First-principles data

DFT-HSE06 run on cubic Cs2PoAt6 (Fm-3m), (111) surface, 13.8-Å-thick slab finished: average nearest-neighbor distance = 3.338 angstrom, film thickness (nucleus to nucleus) = 10.68 angstrom, minimum interatomic distance = 3.081 angstrom
DFT-r2SCAN run on tetragonal LiUN2 (I4_1/amd), (001) surface, 11.0-Å-thick slab finished: E_surf = 0.8 J/m²
optB88-vdW run on orthorhombic BaTiO3 (C222_1), point defect Mg(Ba) (site 1 of 2), 1/6 substitution (remark: doubtful: it includes the strain energy of another functional's geometry) finished: substitution energy E_sub = 2.7 eV
DFT (LDA) run on tetragonal Y2Pd4ZnSi3 (P-4m2), point defect Cd(Zn), 1/4 substitution (remark: doubtful: it includes the strain energy of another functional's geometry) finished: substitution energy E_sub = 0.8 eV
PET-OMat-S (machine-learned potential) run on Ca2HgI4 (R-3m), sheet, 1 layer (remark: doubtful: it includes the strain energy of another functional's geometry) finished: ΔEf = -1.5 eV per atom
DFT-r2SCAN run on TaV2N (C2/m), (001) surface, 5.6 Å film finished: magnetic moment per atom = 0.7 Bohr magnetons per atom
DFT (LDA) run on monoclinic Sn2Si3C2Ge3 (C2), point defect In(Sn), 1/6 substitution (remark: doubtful: it includes the strain energy of another functional's geometry) finished: substitution energy E_sub = 0.3 eV
HISS run on trigonal Hf2ZrTi3N6 (P3m1), point defect Ta(Hf) (site 2 of 2), 1/8 substitution (remark: doubtful: the average over energy may be far from the value at the Fermi level itself, and can even change the other way) finished: mean density of states in a window of roughly ±0.4 eV centred on EF = 0.228 states/eV per atom
DFT-r2SCAN run on orthorhombic ScAgSnS4 (Imma), point defect V(Ag)^0, periodic cell with 28 atoms finished: mean outward displacement of first-shell atoms from the defect site = -0.058 angstrom, maximum change in position of a host atom = 0.074 angstrom
DFT-r2SCAN run on monoclinic MgBi2 (C2/m), point defect V(Bi)^0 (12-fold site), 36-atom cell, Bi-rich growth conditions (remark: doubtful: the cells may differ in a second way, such as a distortion that only some of them made, so their differences needn't come from the stated change) finished: E_f = 0.1 eV
DD-RSH-CAM run on monoclinic SnPtS3Se (Cm), point defect Sn(Pt)^0, periodic cell with 36 atoms finished: theoretical maximum bandgap in the neighbourhood of the Fermi energy = 1.481 eV, theoretical energy gap between occupied and unoccupied states = 1.481 eV
OFR2 run on monoclinic Hf2ZrTaS8 (Cm) finished: mean density of states in a window of roughly ±0.4 eV centred on EF = 0.290 states/eV per atom